Computed values

r2SCAN+D3(BJ) run on Cu4Al2InGaO8 in C2/m (remark: doubtful: it includes the strain energy of another functional's geometry) finished: mixing energy relative to Cu2AlGaO4 and Cu2AlInO4 in the P2/m structure = 15.63 meV atom⁻¹